Calculated properties

Compound  Symmetry  Method  Electron density-of-states effective mass [m_0]  NC (300 K) [per cm³]  Spacing of the two lowest CBs [eV]  Effective mass of a hole (m*h) [m_0]  Effective hole mass for density of states calculations [m_0]  Valence-band effective DOS at 300 K [per cm³]
AgSb5O13  Cmcm  r²SCAN  0.29  3.9e+18  0.70  13  16  1.6e+21